Calculations on the reaction O-H* + SiMe3(OMe) + NH3 → O-SiMe3* + MeOH + NH3 (first ligand exchange) on α-cristobalite SiO2(101) surface with a single-silanol density of 4.9 nm⁻² (1.63 nm² simulation cell) with RPBE//r²SCAN+rVV10 (remark: not checked against measurements) yield a co-adsorption energy of the two molecules in the initial state, with negative values meaning binding of -0.34 eV, an E_rxn (separated products vs. separated reactants) of -0.08 eV, a reaction energy ΔE, separated reactants → separated products, at the most favorable site found of -0.09 eV, an energy of the adsorbed products relative to the separated reactants, before desorption of 0.00 eV and a combined desorption energy of both gas-phase products of -0.08 eV.
Calculations on the etch step (*Ge)(*GeH)(*Si)SiH + H2O(g) + H2O(g) → (*Ge)(*GeH)(*Si)Si(OH) + H2(g) + H2O(g) (H2O replacing H, with a second H2O as the proton's relay) on Si0.5Ge0.5(100)-(2×1), with one H on each dimer atom (at a site where one Si atom starts bonded to H at 1.49, Si at 2.36, Ge at 2.40, Ge at 2.45 Å, 1.22 nm² cell) with rev-vdW-DF2//r²SCAN+rVV10 (remark: not checked against measurements; one random arrangement of the alloy) yield a total co-adsorption energy of the two molecules in the initial state, negative for binding of -0.55 eV, a reaction energy at infinite separation of both reactants and products of -0.60 eV, a ΔE from separated reactants to adsorbed products, prior to desorption of -1.03 eV and a desorption energy of the two gaseous products together of 0.43 eV.
With RPBE//r²SCAN+rVV10, we obtain for the etch step (*N)2(*NH)Si(NH2) + HF(g) + HF(g) → (*N)(*NH)SiF(NH2) + *NH + HF(g) (HF breaking the Si-N back bond (to *N), with a second HF as the proton's relay) on non-crystalline Si3N4 with surface concentrations [NH2] = 4.3 nm⁻² and [NH] = 4.3 nm⁻² (reaction site: Si, initial bonds to N: 1.71, 1.71, 1.81 and 1.85 Å, bond broken: 1.81 Å, cell area: 1.16 nm²) (remark: not checked against measurements; a lower adsorbed state, with the proton already passed, may exist; a proton is already shared or passed in the adsorbed state; one patch of a glass that a learned potential made; one site of one small amorphous model; the surface is metastable, as it has a lower form) an energy change on co-adsorbing the two unreacted molecules (negative means bound) of -1.04 eV.
Calculations on the etch step (*Si)GeH3 + HF(g) + H2O(g) → *SiH + GeH3F(g) + H2O(g) (HF breaking the last Ge-Si back bond, with H2O as the proton's relay) on H/Si(111) at a coverage of one H on every top-layer Si atom (lateral cell size: 1.15 nm²) with HSE06-D3(BJ)//r²SCAN+rVV10 with a CCSD(T) cluster correction (remark: not checked against measurements) yield an energy change on co-adsorbing the two unreacted molecules (negative means bound) of -0.59 eV, an energy of reaction for infinitely separated reactants and products of 0.08 eV, a reaction energy before product desorption (relative to isolated reactants) of -0.41 eV and a desorption energy E_des of both gas-phase products of 0.49 eV.
With RPBE//r²SCAN+rVV10, we obtain for the etch step *SnF + *O + HF(g) + HF(g) → *SnF-F + *O-H + HF(g) (HF splitting its H-F bond over SnF and O, with a second HF as the proton's relay) on fluorinated rutile SnO2(110), with 4.7 terminal F and 4.7 bridging F per nm² (lateral cell size: 1.29 nm²) (remark: not checked against measurements; sensitive to the slab's thickness) an energy change on co-adsorbing the two unreacted molecules (negative means bound) of -0.10 eV.
With HSE06-D3(BJ)//r²SCAN+rVV10, we obtain for the etch step (*Ge)3GeH + HF(g) + NH3(g) → (*Ge)3GeF + H2(g) + NH3(g) (HF replacing H, with NH3 as the proton's relay) on H/Ge(111) at a coverage of one H on every top-layer Ge atom (lateral cell size: 1.25 nm²) (remark: not checked against measurements) an energy change on co-adsorbing the two unreacted molecules (negative means bound) of -0.83 eV, an energy of reaction for infinitely separated reactants and products of -0.23 eV, a reaction energy before product desorption (relative to isolated reactants) of -0.52 eV and a desorption energy E_des of both gas-phase products of 0.30 eV.
Calculations on the etch step *GaF + *N + HF(g) + H2O(g) → *GaF-F + *N-H + H2O(g) (HF splitting its H-F bond over GaF and N, with H2O as the proton's relay) on GaN(10-10), with one F on each top Ga and one H on each top N (in-plane supercell area: 0.99 nm2) with ωB97M-V//r²SCAN+rVV10 (remark: not checked against measurements) yield a total co-adsorption energy of the two molecules in the initial state, negative for binding of -1.21 eV, a reaction energy at infinite separation of both reactants and products of 0.27 eV and a ΔE from separated reactants to adsorbed products, prior to desorption of 0.94 eV.